Calculated properties

Ba2Mg4Sn3Ge (space group C222), Ag substituting for Mg (site 3 of 3), 1 in 12; DFT-PBEsol; density of states within about 0.4 eV of the Fermi level: 0.333 states/eV per atom
CaMg14Zr (space group P4/mmm), neutral vacancy on the Mg sublattice (site 1 of 5), periodic cell with 32 atoms; DFT (LDA); density of states within about 0.4 eV of the Fermi level: 0.609 states/eV per atom
Co6ZrSi4 (space group P-6m2), neutral Si vacancy (6-fold site), 33-atom cell; MVS; density of states within about 0.4 eV of the Fermi level: 0.766 states/eV per atom; spin polarisation near the Fermi level: -30.49 %; net spin moment of the cell: 10.7 μB; largest spin moment on one atom: 1.501 μB
BaAgSi (space group P2_13), La on the Ba site, 1-in-8 replacement; DFT-HSE06; density of states within about 0.4 eV of the Fermi level: 0.382 states/eV per atom
YScRuAg (space group P4mm), neutral Y interstitial, 32-atom cell; DFT-HSE06; density of states within about 0.4 eV of the Fermi level: 0.440 states/eV per atom
ScCo4Sb2 (space group P42/mnm), Nb substituting for Sc, 1 in 4; DFT-r2SCAN; density of states within about 0.4 eV of the Fermi level: 0.683 states/eV per atom; spin polarisation near the Fermi level: -52.04 %; net spin moment of the cell: 24.38 μB; largest spin moment on one atom: 1.681 μB
Sc7As2Te2 (space group Imm2), neutral vacancy on the Sc sublattice (5-fold site), periodic cell with 33 atoms; DFT-HSE06 (remark: doubtful: the average over energy may be far from the value at the Fermi level itself, and can even change the other way); density of states within about 0.4 eV of the Fermi level: 0.578 states/eV per atom
Hf4C2AsS (space group P-6m2), Bi on the As site, 1-in-4 replacement; OFR2; density of states within about 0.4 eV of the Fermi level: 0.327 states/eV per atom
Ca2AuCuP2 (space group P-6m2), neutral vacancy on the P sublattice (next to 3 Cu), periodic cell with 24 atoms; DFT-HSE06; density of states within about 0.4 eV of the Fermi level: 0.216 states/eV per atom
ZrNi2Si3 (space group C2/m), Sb on the Si site (5-fold site), 1-in-24 replacement; DFT-PBEsol; density of states within about 0.4 eV of the Fermi level: 0.373 states/eV per atom
NbIr (space group Pmma); vdW-DF-cx; density of states within about 0.4 eV of the Fermi level: 0.862 states/eV per atom
Zr2PdSb3 (space group P-4m2), neutral Zr-on-Sb antisite (5-fold site), 24-atom cell; DFT-PBEsol; density of states within about 0.4 eV of the Fermi level: 0.645 states/eV per atom
B3NPAs (space group Cm); optB86b-vdW; density of states within about 0.4 eV of the Fermi level: 0.076 states/eV per atom
W2Mo2P5As3 (space group Cm), neutral Mo-on-W antisite (next to 3 As and 4 P), 36-atom cell; rev-vdW-DF2; density of states within about 0.4 eV of the Fermi level: 0.221 states/eV per atom
Cd3SnS4 (space group P4/mmm); OFR2; density of states within about 0.4 eV of the Fermi level: 0.119 states/eV per atom
Ca6As3O2 (space group Fmmm), Sb on the As site (8-fold site), 1-in-9 replacement; DFT-PBEsol; density of states within about 0.4 eV of the Fermi level: 0.498 states/eV per atom
delafossite PdCoO2, Li on the Co site, 1-in-7 replacement; DFT-PBEsol; density of states within about 0.4 eV of the Fermi level: 0.594 states/eV per atom; spin polarisation near the Fermi level: -4.65 %; largest spin moment on one atom: 0.043 μB
W2GeSi3 (space group P2_1/m), Sb on the Ge site, 1-in-4 replacement; r²SCAN+D3(BJ)-ATM; density of states within about 0.4 eV of the Fermi level: 0.166 states/eV per atom
CrRh3 (space group Pm-3m), Ni on the Cr site, 1-in-8 replacement; DFT-PBEsol (remark: doubtful); density of states within about 0.4 eV of the Fermi level: 1.072 states/eV per atom; spin polarisation near the Fermi level: 23.72 %; net spin moment of the cell: 6.724 μB; largest spin moment on one atom: 1.836 μB
Ti3Ni4Ge2Si2 (space group Immm); DFT-PBEsol; density of states within about 0.4 eV of the Fermi level: 0.560 states/eV per atom
W4Mo5 (space group I4/mmm), Re on the W site, 1-in-12 replacement; optB88-vdW; density of states within about 0.4 eV of the Fermi level: 0.618 states/eV per atom
ZrMoN2 (space group R-3), Nb on the Zr site (site 2 of 2), 1-in-12 replacement; optB88-vdW; density of states within about 0.4 eV of the Fermi level: 0.336 states/eV per atom
La2ZnGe (space group Fm-3m); DFT-r2SCAN; density of states within about 0.4 eV of the Fermi level: 0.668 states/eV per atom
RuIr2NiAl4 (space group P4mm), Ag on the Ir site (14-fold site), 1-in-8 replacement; HSE03; density of states within about 0.4 eV of the Fermi level: 0.214 states/eV per atom